When Ni (fcc, Fm-3m) is measured, the ordered moment is 0.6 μB (for Ni, 0 K, neutron diffraction). We ran DFT (PBE) on nickel (Ni) (spins ferromagnetic) and found that its electronic DOS in a window of about ±0.4 eV centered on the Fermi energy is 1.540 states/eV per atom, its spin polarization ratio near the Fermi energy is -69.77 % and its largest atomic spin magnetic moment is 0.669 Bohr magnetons. When ZrCo6Ge3Si3 (space group #187) is calculated with WC, the electronic DOS in a window of about ±0.4 eV centered on the Fermi energy is 0.679 states/eV per atom. We ran DFT (PBEsol) on NaMg14Nb (space group #187) (+3% biaxial strain in the (11-20) plane, other dimensions held) and found that its electronic DOS in a window of about ±0.4 eV centered on the Fermi energy is 0.570 states/eV per atom and its direction-averaged in-plane stress σip (positive for tension) is 2.386 GPa. We ran DFT-LDA on Mn5Si3-type pentaniobium trisilicide (remark: doubtful: the average over energy may be far from the value at the Fermi level itself, and can even change the other way) and found that its electronic DOS in a window of about ±0.4 eV centered on the Fermi energy is 0.710 states/eV per atom. When Al3B5N8 (space group #156) is calculated with PBE+D4, the electronic DOS in a window of about ±0.4 eV centered on the Fermi energy is 0.178 states/eV per atom. When RhIr3O8 (space group #65) is calculated with DFT-LDA, the electronic DOS in a window of about ±0.4 eV centered on the Fermi energy is 0.466 states/eV per atom, the shear modulus (VRH average) is 104.4 GPa, the VRH-averaged elastic modulus E is 281.8 GPa, the Voigt-Reuss-Hill Poisson ratio ν_VRH is 0.350, the polycrystalline longitudinal sound velocity is 6.463 km/s and the transverse acoustic velocity vT in polycrystalline form is 3.106 km/s. We ran r2SCAN meta-GGA on HfZr2TiN4 (space group #74) (Imma order with 62% unlike pairs) and found that its electronic DOS in a window of about ±0.4 eV centered on the Fermi energy is 0.374 states/eV per atom. We ran PBE+D3(BJ) on Mo3ReS4Se4 (space group #6) (+2.4% biaxial strain in the (001) plane) and found that its electronic DOS in a window of about ±0.4 eV centered on the Fermi energy is 0.269 states/eV per atom, its E(ε) − E(0) is 12.37 meV atom⁻¹ and its direction-averaged in-plane stress σip (positive for tension) is 4.296 GPa. When HfZrN2 (space group #5) is calculated with rev-vdW-DF2, the electronic DOS in a window of about ±0.4 eV centered on the Fermi energy is 0.302 states/eV per atom. We ran DFT (PBEsol) on Mg5AgAuZn5 (space group #6) (-1.5% biaxial strain in the (010) plane) (remark: doubtful: the average over energy may be far from the value at the Fermi level itself, and can even change the other way) and found that its electronic DOS in a window of about ±0.4 eV centered on the Fermi energy is 0.337 states/eV per atom. When MnNbS4 (space group #38) (+2.4% biaxial strain in the (100) plane, other dimensions held) is calculated with rev-vdW-DF2 (remark: doubtful), the electronic DOS in a window of about ±0.4 eV centered on the Fermi energy is 0.475 states/eV per atom and the E(ε) − E(0) is 10.29 meV atom⁻¹. When Ta3SbS10 (space group #25) is calculated with DFT (PBEsol), the electronic DOS in a window of about ±0.4 eV centered on the Fermi energy is 0.412 states/eV per atom. When Mn5S8 (space group #12) is calculated with DFT-LDA, the electronic DOS in a window of about ±0.4 eV centered on the Fermi energy is 0.770 states/eV per atom, the spin polarization ratio near the Fermi energy is -1.41 % and the largest atomic spin magnetic moment is 1.775 Bohr magnetons. We ran rev-vdW-DF2 on B2NSb (space group P3m1) and found that its electronic DOS in a window of about ±0.4 eV centered on the Fermi energy is 0.234 states/eV per atom. When Be12Hf (space group #139) is calculated with DFT-LDA, the electronic DOS in a window of about ±0.4 eV centered on the Fermi energy is 0.192 states/eV per atom. When KCo2In9 (space group #191) is calculated with DFT (PBEsol), the electronic DOS in a window of about ±0.4 eV centered on the Fermi energy is 0.318 states/eV per atom. When BaFe2Al9 (space group #191) (-0.5% biaxial strain in the (0001) plane) is calculated with DFT (PBE) (remark: doubtful), the electronic DOS in a window of about ±0.4 eV centered on the Fermi energy is 0.532 states/eV per atom. We ran DFT (PBEsol) on ZrTiV4Si12 (space group #3) and found that its electronic DOS in a window of about ±0.4 eV centered on the Fermi energy is 0.363 states/eV per atom. When VPt3Se8 (space group #164) is calculated with DFT (PBE), the electronic DOS in a window of about ±0.4 eV centered on the Fermi energy is 0.380 states/eV per atom, the spin polarization ratio near the Fermi energy is 43.55 % and the largest atomic spin magnetic moment is 2.066 Bohr magnetons. We ran DFT (PBE) on Hf3Ti5N8 (space group P-4m2) and found that its electronic DOS in a window of about ±0.4 eV centered on the Fermi energy is 0.417 states/eV per atom and its ΔE vs. Pmmm order is -3.179 meV atom⁻¹. We ran DFT (PBEsol) on W2NbAl9 (space group #2) and found that its electronic DOS in a window of about ±0.4 eV centered on the Fermi energy is 0.261 states/eV per atom. We ran r2SCAN+rVV10 on TaW2CuAl7 (space group Cm) (remark: doubtful: the average over energy may be far from the value at the Fermi level itself, and can even change the other way) and found that its electronic DOS in a window of about ±0.4 eV centered on the Fermi energy is 0.353 states/eV per atom. We ran DFT (PBE) on ReSTe (space group #6) and found that its electronic DOS in a window of about ±0.4 eV centered on the Fermi energy is 0.338 states/eV per atom. When Cd3MnO4 (space group #221) is calculated with DFT (PBEsol), the electronic DOS in a window of about ±0.4 eV centered on the Fermi energy is 0.072 states/eV per atom and the largest atomic spin magnetic moment is 4.396 Bohr magnetons.